- wurtzite gallium nitride (#186), Ca-vacancy pair (CaGa–VGa), μ_tot(q = 0) = 0 μB, μ_tot(q = -1) = 1 μB: HSE (remark: such barriers missed their lab check, and real ones can be far lower) classical activation energy for electron capture at charge 0, from the CC diagram 0.07 eV, E_b (Marcus), electron capture, q = 0 0.06 eV, Marcus barrier for hole capture in charge state -1 0.14 eV
- wurtzite aluminum nitride, Sr-on-Al substitution (SrAl), μ_tot(q = 0) = 1 μB, μ_tot(q = -1) = 0 μB: HSE (remark: the carrier changes its orbital on the way; from an extrapolated curve; such barriers missed their lab check, and real ones can be far lower) classical hole trapping barrier from configuration-coordinate potential energy curves, defect charge -1 before capture 0.10 eV
- rutile titanium dioxide, H interstitial (H_i), μ_tot(q = +1) = 0 μB, μ_tot(q = 0) = 1 μB: HISS (remark: depends on the cell's size; the host also self-traps holes; such barriers missed their lab check, and real ones can be far lower) classical hole trapping barrier from configuration-coordinate potential energy curves, defect charge 0 before capture 1.37 eV
- wurtzite BeO (P63mc), B on Be's site, net spin 0 μB at charge -1 and 1 μB at charge -2: r²SCAN (remark: it has rearranged away from the named sites; one charge is never the lowest (negative U); such barriers missed their lab check, and real ones can be far lower) classical activation energy for electron capture at charge -1, from the CC diagram 0.70 eV
- 4H-silicon carbide, N-O pair (NC–OC), one C(h) and one C(k) site, total magnetic moment 1 μB in charge state 0 and 0 μB in charge state -1, metastable configuration for charge 0: HISS (remark: one charge is never the lowest (negative U); it has rearranged away from the named sites; one vibration describes it poorly; such barriers missed their lab check, and real ones can be far lower) classical activation energy for electron capture at charge 0, from the CC diagram 0.17 eV
- baddeleyite-type hafnium oxide, Sn-H pair (Sn_Hf–H_i), M_tot = 1 μ_B at q = 0, M_tot = 0 μ_B at q = -1, metastable state at q = 0: DD-r2SCAN (remark: one charge is never the lowest (negative U); it has rearranged away from the named sites; one vibration describes it poorly; the host also self-traps holes; such barriers missed their lab check, and real ones can be far lower) classical hole trapping barrier from configuration-coordinate potential energy curves, defect charge -1 before capture 0.59 eV, Marcus barrier for hole capture in charge state -1 0.23 eV
- α-quartz germanium dioxide, S-on-O substitution (SO), μ_tot(q = +1) = 1 μB, μ_tot(q = 0) = 0 μB: HSE (remark: the same atoms are lower as another defect; such barriers missed their lab check, and real ones can be far lower) classical activation energy for electron capture at charge +1, from the CC diagram 2.22 eV, E_b (Marcus), electron capture, q = +1 2.36 eV, classical hole trapping barrier from configuration-coordinate potential energy curves, defect charge 0 before capture 0.13 eV, Marcus barrier for hole capture in charge state 0 0.09 eV
- bixbyite indium oxide (#206), Sn-vacancy pair (SnIn–VIn), 6-fold O-coordinated In site (mean distance 2.18 Å) and 6-fold O-coordinated In site (mean distance 2.19 Å), total magnetic moment 1 μB for q = -1 and 0 μB for q = -2, metastable configuration for q = -2: HSE (remark: one charge is never the lowest (negative U); such barriers missed their lab check, and real ones can be far lower) classical activation energy for electron capture at charge -1, from the CC diagram 0.00 eV, E_b (Marcus), electron capture, q = -1 0.00 eV
- CuAu-type InGaAs2, Ag-on-Ga substitution (AgGa), μ_tot(q = -1) = 1 μB, μ_tot(q = -2) = 0 μB: HSE (remark: from an extrapolated curve; such barriers missed their lab check, and real ones can be far lower) classical hole trapping barrier from configuration-coordinate potential energy curves, defect charge -2 before capture 0.48 eV
- low quartz (silica), Ge-vacancy pair (GeSi–VO), μ_tot(q = 0) = 0 μB, μ_tot(q = -1) = 1 μB: r²SCAN (remark: the same atoms are lower as another defect; from an extrapolated curve; such barriers missed their lab check, and real ones can be far lower) classical activation energy for electron capture at charge 0, from the CC diagram 0.23 eV, E_b (Marcus), electron capture, q = 0 0.20 eV, Marcus barrier for hole capture in charge state -1 2.01 eV
- wurtzite zinc oxide (#186), Ag-vacancy pair (AgZn–VZn), μ_tot(q = -1) = 0 μB, μ_tot(q = -2) = 1 μB: r²SCAN (remark: from an extrapolated curve; such barriers missed their lab check, and real ones can be far lower) classical hole trapping barrier from configuration-coordinate potential energy curves, defect charge -2 before capture 0.10 eV
- tungstenite (tungsten disulfide) (#194), Cl-on-S substitution (ClS), μ_tot(q = +1) = 0 μB, μ_tot(q = 0) = 1 μB: HSE (remark: such barriers missed their lab check, and real ones can be far lower) classical hole trapping barrier from configuration-coordinate potential energy curves, defect charge 0 before capture 0.37 eV